First-principles data

## Cs2RbGaOS2 (space group P21/c)
r2SCAN results
calculated E_gap: 3.1 eV